Simulation summary

cubic Ga₃Ru₄W (Im3̄m), spin-orbit: if heavy by Ziman's formula (on r2SCAN's electron-phonon coupling, with PBEsol's spin-orbit correction) => rise of the phonon-limited resistivity with temperature at 300 K in r2SCAN, with any correction for spin-orbit coupling 0.366 % per K
triclinic SnHf₃O₈ (P1) by r2SCAN+rVV10 => density 9.36 g/cm³, energy above competing phases 33 meV/atom, cohesive energy 7.21 eV/atom
orthorhombic Tl₅Pd₆Ba₃ (Immm) by Eliashberg theory (on r2SCAN's linear response, with PBEsol's spin-orbit correction) => Sommerfeld coefficient γ in r2SCAN, with any correction for spin-orbit coupling 23.68 mJ/(mol K²), superconducting temperature by anisotropic Eliashberg theory in r2SCAN, with any correction for spin-orbit coupling 0.6 K, electron-phonon coupling λ 0.51, superconducting temperature by isotropic Eliashberg theory 0.5 K, London penetration depth without defects in r2SCAN, with any correction for spin-orbit coupling 80 nm, coherence length without defects in r2SCAN, with any correction for spin-orbit coupling 738 nm
monoclinic Ag₂TeO₃ (P2₁/c) by r2SCAN => calculated least direct gap 2.21 eV
cubic RhGdTe (F4̄3m) by HSE06 => calculated least direct gap 0.97 eV
monoclinic Ti₅O₂ (C2/m) by r2SCAN+rVV10 => shear modulus 102 GPa, Young's modulus 258 GPa
triclinic Ca₂Na₂Si₅O₁₃ (P1̄) by r2SCAN => net magnetic moment 0.00 μB/atom
Ca2LaZn (Cmcm), (011) surface by r2SCAN+rVV10 => work function 2.80 eV
monoclinic Co₃C₂O₁₀Se₂ (C2/m) by r2SCAN+U => net magnetic moment 0.00 μB/atom
tetragonal Rh₂V₃ (I4/mmm) by r2SCAN => shear modulus 68 GPa, Young's modulus 185 GPa
anatase-type ZrO2 (I41/amd), (100) surface by r2SCAN => surface energy 1.07 J/m2; vs observed: ZrO2 (amorphous): mean surface energy = 0.7 J/m² (surface enthalpy, derived from experimental data)
tetragonal TiHf₂N₃ (I4/mmm) by r2SCAN => formation energy -1.90 eV/atom
rhombohedral NaAsF₆ (R3̄) by r2SCAN+rVV10 => density 3.46 g/cm³, energy above competing phases -187 meV/atom, cohesive energy 3.81 eV/atom
rhombohedral SnZrO₃ (R3̄) by perturbation theory (r2SCAN+U) => electronic permittivity, as AMSET was given it 4.6
Mg5SeS4 (R-3m) by r2SCAN => bulk modulus 77 GPa
monoclinic GeW₂O₈ (P2/c) by HSE06 => calculated least direct gap 4.38 eV, density 7.67 g/cm³, energy above competing phases 133 meV/atom
Mo3Ni2N (P4132) by r2SCAN => formation energy -0.27 eV/atom
tetragonal ordered Mg₀.₈₇₅Cd₀.₀₆₂₅Zn₀.₀₆₂₅O (P4/mmm) by r2SCANh => volume 9.5 Å³/atom
monoclinic Gd₂NaSe₃ (C2/m) by r2SCAN => largest atomic moment 7.09 μB, magnetisation 0.00 T, size of the spin polarisation at Fermi level 0.00 %, lead of parallel spins over the best other order -15 meV per magnetic atom
hexagonal InHf₂N (P6₃/mmc) by r2SCAN => density 12.07 g/cm³, energy above competing phases -30 meV/atom, states at Fermi level 0.36 per eV per atom
orthorhombic Ta₂AlO₆ (Cmmm), NSP calculation by HSE06 => calculated least direct gap 1.36 eV, density 8.36 g/cm³
monoclinic TiMg₃BaN₄ (Cm) by Boltzmann equation in r2SCAN => share of the lattice thermal conductivity that is tunnelling between modes at 300 K by the Boltzmann equation in r2SCAN 2.66 %, ratio of the best direction's lattice thermal conductivity to the worst's at 300 K by the Boltzmann equation in r2SCAN 1.98, lattice thermal conductivity in its worst direction at 300 K by the Boltzmann equation in r2SCAN 5.87 W/(m K), mean width of the phonons, as a share of their frequency, in r2SCAN at 300 K 1.2 %, mean lattice thermal conductivity in r2SCAN at 300 K 8.13 W/(m K)
trigonal ScCu₂YTe₄ (P3m1) by r2SCAN+rVV10 => shear modulus 26 GPa, Young's modulus 69 GPa
orthorhombic SbSiSe (Pnna) by HSE06+D3 => calculated band gap 2.05 eV